Formula & Symmetry & Case & Theory & Remark & Result \\
\hline
zb-Al$_{0.75}$Sc$_{0.25}$N:Mg,Si with Mg on 2.08% and Si on 2.08% of cation sites & - & zero stress, one Al$_{34}$Sc$_{12}$SiMgN$_{48}$ special quasirandom structure (SQS) & HSE06 on r2SCAN+rVV10 geometries & not checked against measurements & energy difference from the wurtzite phase, E − E$_{wurtzite}$ 106.0 meV per formula unit \\
α-cristobalite SiO2(101) with 4.9 single silanols per nm² & - & band of the O-H stretch of OH bonded to Hf (the 2nd highest in wavenumber of 3 such; one mode per cell) at the reacting site after the step O-Hf(NEtMe)(OH)2* + H2O → O-Hf(OH)3* + HNEtMe (earlier: Hf(NEtMe)4 binds at O-H and loses NEtMe as HNEtMe, then H2O replaces the grafted group's NEtMe with OH, releasing HNEtMe (twice)), 1.6 nm² cell & PBEsol & such values missed their lab check in r2SCAN+rVV10; the product may have lower forms & harmonic normal-mode frequency 3751 cm^-1 \\
amorphous form of In$_{2}$O$_{3}$ & - & In atom (with a share of the trapped electrons; neighbours O at 2.18, 2.25, 2.25 and 2.26 Å; nearest metal In at 3.08 Å; 1.91 Å from the defect) at an O vacancy with one H 3.8 Å away (charge -1; as H on metal; the missing O was bonded to 3 In; the metals nearest to the vacant site are In at 1.8 Å, In at 1.9 Å, In at 2.2 Å, In at 3.5 Å and In at 3.5 Å) & r2SCAN & a learned potential made the glass; it may ionize in a larger cell; metals trap two of the electrons, and in HSE06 such forms are almost never as stable as charge +1 & change in s-orbital occupation in the atomic sphere relative to the same atom in the defect-free structure 0.17 \\
Ti & P63/mmc & cleavage on the (11-20) plane, cut between atomic planes 1.47 Å apart & r2SCAN & not checked against measurements; a lower magnetic state may have been missed; in r2SCAN the structure is unstable, or nearly so, even before it's strained; r2SCAN probably overstates the clean faces' magnetism & relaxed work of separation W$_{sep}$ in the 1×1 surface cell (both surfaces combined) 4.05 J/m^2; ideal work of separation W$_{sep}$ to create two unrelaxed surfaces 4.19 J/m^2; unrelaxed cleavage energy per broken bond 0.51 eV \\
Ti$_{2}$N & P4$_{2}$/mnm & palladium diffusion by exchange with a vacancy, substitutional on the Ti site, paired with V_Ti & RPBE on r2SCAN geometries & the same calculation in r2SCAN missed its lab check & activation energy of diffusion at a fixed vacancy concentration 1.64 eV \\
bilayer of GaSe-type Ga2SSe (S-Ga-Ga-Se from the bottom) on GaS in AbbA BccB stacking & - & stacking sequence read from the bottom up, capital letters denote anions, lattice-matched by strain & LDA & not checked against measurements & vdW gap d$_{vdW}$ (atomic plane to atomic plane) 2.995 Å; potential step (top vacuum minus bottom vacuum) 190.3 mV; wavenumber of the rigid-layer shear mode 16.6 cm^-1; interlayer breathing mode frequency in the rigid-layer approximation 28.6 cm^-1 \\
amorphous In-Ga-O with In:Ga = 1:2 & - & O atom (bonded to 3 Ga; 3.18 Å from the defect) at an O vacancy (charge 0; the missing O was bonded to 2 In and 1 Ga; nearest metals Ga at 1.4 Å, In at 2.1 Å, In at 2.5 Å, Ga at 2.9 Å and Ga at 3.3 Å) & r2SCAN & such values missed their lab check; a learned potential made the glass & ¹⁷O QCC (C_Q) 5.85 MHz; quadrupolar asymmetry parameter η$_{Q}$ 0.11 \\
rutile (TiO$_{2}$) & - & ruthenium replacing titanium (RuTi), total magnetic moment 2 μB for q = +2 and 3 μB for q = +1 & r2SCAN & depends on the cell's size & offset ΔQ of the potential energy curve minima for charge states +2 and +1 1.53 amu^½ Å; maximum displacement of any atom between the q = +2 and q = +1 geometries 0.06 Å \\
Nb$_{2}$N & P-31m & beryllium replacing niobium (BeNb), element-rich limits at μ$_{i}$ = μ$_{i}$(pure element) or where a vacancy formation energy reaches zero, other compounds neglected & PBEsol on r2SCAN geometries & not checked against measurements & defect formation energy of dissolved Be, Nb-rich chemical potentials, bulk Be reference 2.41 eV; defect formation energy of dissolved Be, N-rich chemical potentials, bulk Be reference 0.80 eV \\
amorphous La2Si2O7 & - & reaction Si-O + H2 → Si-H + H-O of one molecule with one Si-O bond, at one 1.63 Å bond picked for a low transition state, with the attacked Si bonded to 4 O, and the leaving O to 1 Si and 2 La at angles of 99° and 124° to the bond, with the molecule beside it, before it reacts & r2SCAN+rVV10 & a learned potential made the glass; other bonds change too & Bader charge on Si at the site of attack 3.20 e; partial charge (Bader) on the leaving O -1.54 e; net Bader charge on the reacting molecule's attacking H -0.11 e; net atomic charge of the transferred H from Bader analysis 0.09 e \\
rhombohedral Bi2Se3 & R-3m & Ce on Bi's site & DD-RSH-CAM & a further charge may be stable; this method missed its lab check & only stable charge state 0.00 e \\
Si(110) surface with all other sites capped by H & - & those unreacted Si-H bonds that were held in place (6 per cell) around the step GeCl4(g) → GeCl3* + Cl* (at two bonded surface atoms (bare Si and bare Si)), 1.3 nm² per periodic cell & finite-field PBEsol & not checked against measurements; the product may have lower forms; each bond is taken as a local mode & total IR intensity of their stretching modes after the reaction step (electric field normal to the surface) 18 km/mol \\
Ir atom dissolved interstitially in amorphous CaMgSi$_{2}$O$_{6}$ & - & net charge +1, Fermi energy at midgap, cell average over ground-state sites & HSE06 on r2SCAN geometries & not checked against measurements; a learned potential made the glass & solution energy relative to a free iridium atom -3.08 eV \\
clean Cu(111) surface & - & surface Cu atom (bonded to 9 Cu, and to N of the adsorbate; 0.1 Å above the adsorbate-free surface's top heavy atom; one of 2 alike) beside the adsorbed product of the step NH3 → NH2* + H* (NH3 dissociates at a bond to H), surface concentration Γ = 1.14 nm⁻² & r2SCAN on r2SCAN+rVV10 geometries & the product may have lower forms & ground-state Bader charge of Cu 0.20 e; Cu Bader charge (core-hole state, incl. hole charge) 0.69 e \\
cleavage of the Si–Sn bond by aqueous HF$_{2}$⁻ in the SiH$_{2}$(OH)-SnH$_{3}$ cluster model of SiGeSn & - & 3 additional explicit H₂O, etchant at 1 mol L⁻¹, associative reaction path & PBE0-D3(BJ)/SMD//B3LYP-D4 & this method missed its lab check & TS5 Gibbs energy minus the sum of the isolated reactant Gibbs energies (2 H transfers, T = 25 °C) 14.6 kJ mol⁻¹; ΔG of the product complex vs. separated reactants (25 °C) -66.0 kJ mol⁻¹ \\
amorphous phase of In-Ga-Zn-O with 2:1:3 cation stoichiometry & - & Zn atom (bonded to 4 O; 3.89 Å from the defect) at an O vacancy (charge +2; the missing O was bonded to 2 In and 1 Zn; nearest metals Zn at 2.3 Å, In at 2.3 Å, In at 2.8 Å, In at 3.1 Å and In at 3.2 Å) & HSE06 on r2SCAN geometries & such values missed their lab check; a learned potential made the glass & C_Q (e²qQ/h) of ⁶⁷Zn 10.0 MHz \\
4H-SiC & - & complex formed by vanadium replacing silicon and scandium replacing silicon, on two quasi-cubic Si lattice sites, total spin moment 1 μB in the -1 charge state and 2 μB in the -2 charge state & DD-r2SCAN & the pair isn't bound at some charges; such values missed their lab check & lattice relaxation energy in charge state -1, starting from the relaxed structure of charge state -2 0.42 eV; Huang–Rhys factor on the q = -1 potential energy surface, starting from the q = -2 structure 5.2; ħω_eff, charge state q = -1, along the -1/-2 configuration coordinate 74 meV; lattice relaxation energy in charge state -2, starting from the relaxed structure of charge state -1 0.41 eV; Huang–Rhys factor on the q = -2 potential energy surface, starting from the q = -1 structure 5.3; ħω_eff, charge state q = -2, along the -1/-2 configuration coordinate 70 meV \\
a Ga vacancy near the interface of SiO2 on GaN(1-100) & - & 1.5 Å into the GaN from interface 2, at a site bonded to 4 N & HISS & one site in one model; a metastable level in HSE06; the defect moves or rebonds away from this site; the same calculation in HSE06 missed its lab check & thermodynamic charge transition level ε(+3/+2) referenced to the GaN valence band maximum 1.21 eV; thermodynamic charge transition level ε(+3/0) referenced to the GaN valence band maximum 0.94 eV; thermodynamic charge transition level ε(+2/+1) referenced to the GaN valence band maximum 1.07 eV \\
the gas-phase silylation Ni(acac)2 + SiH2Cl2 → Ni(SiHCl2)(acac) + Hacac & - & Hacac: acetylacetone (enol), acac: acetylacetonate & PBE0-D3(BJ)//ωB97X-D3(BJ) & not checked against measurements; a ground state's spin is unsure; an atom bridges the metal and another atom in the product & ΔH$_{rxn}$ at 298 K 127.1 kJ mol⁻¹ \\
2H-WS2 (P63/mmc) with Cl on 1% of the S sites (3.7×10²⁰ cm⁻³) & - & bulk layered crystal, periodic array of neutral dopants, at the undoped r2SCAN+rVV10 lattice, site symmetry m, no spin-orbit coupling & r2SCAN on r2SCAN+rVV10 geometries & not checked against measurements; another form is close in energy, and other methods may prefer it & total magnetization per dopant atom 1 μ_B; magnetic moment of the chlorine atom 0.08 μ_B; spin moment on the atoms adjacent to Cl 0.66 μ_B \\
reaction MoO2(acac)2* → MoO2(CH3C(O)CC(CH3)O)(acac)* + H* on Mo(110) precovered with 1.7 acac per nm² & - & 1.75 nm² cell, acac: acetylacetonate & harmonic transition-state theory on optB88-vdW//rev-vdW-DF2 & the same calculation in rev-vdW-DF2 missed its lab check on clean surfaces' barriers; the barrier may be too high, as the path starts above the reactants' lowest state; the layer rearranges into a higher form than its reference, and a lower one may exist; the search may have missed a lower arrangement of the layer; may be too fast, as any rise to the separated fragments isn't counted & log10(k$_{1}$/s⁻¹), forward step, T = 200 °C 3.1; log10(k$_{1}$/s⁻¹), forward step, T = 300 °C 5.0; log10(k$_{1}$/s⁻¹), forward step, T = 400 °C 6.3; log10 of the reactive sticking coefficient at 300 °C, neglecting site blocking by the layer 0.0 \\
amorphous Ga2O3 & - & O atom (neighbours Ga at 1.83 Å (which has 3 O), Ga at 1.89 Å (3 O), Ga at 2.01 Å (6 O); 2.16 Å from the defect) at an O vacancy with one H 2.9 Å away (charge 0; as H on metal; the missing O was bonded to 3 Ga; the metals nearest to the vacant site are Ga at 1.4 Å, Ga at 1.8 Å, Ga at 2.6 Å, Ga at 3.4 Å and Ga at 3.5 Å) & LAK on r2SCAN geometries & not checked against measurements; a learned potential made the glass; this form is never the stable one in HSE06 & ¹⁷O isotropic hyperfine coupling constant -45.8 MHz; smallest-magnitude ¹⁷O A-tensor principal component -32.6 MHz; oxygen-17 principal hyperfine parameter A of intermediate magnitude -32.8 MHz; ¹⁷O hyperfine principal value (largest in magnitude) -72.1 MHz \\
m-HfO$_{2}$ & - & osmium replacing hafnium (OsHf), charge 0, spin 1, about C1 symmetry, nucleus: Os with 6 O at 1.94 to 2.17 Å, part of the defect and with the most spin & PBEsol on HSE06 geometries & transition-metal guests' couplings missed their lab check; the orbital term is left out, and may be large; the isotropic part lacks core polarization & ¹⁸⁹Os anisotropic hyperfine parameter b (A$_{∥}$ = a + 2b) -43.3 MHz \\
zinc-blende ZnS & F-43m & gold in an interstitial position (Au$_{\mathrm{i}}$), ground-state configuration along the migration path & r2SCAN & not checked against measurements & lowest principal elastic dipole moment at charge +1 and E$_{F}$ = E$_{v}$ (positive sign: defect expands the lattice) 12.1 eV; intermediate principal component of the defect elastic dipole in charge state +1, Fermi energy at the valence-band maximum, positive for a defect that expands the host 14.5 eV; largest elastic dipole eigenvalue at charge +1, Fermi energy at the valence-band maximum (positive if the lattice expands) 16.9 eV \\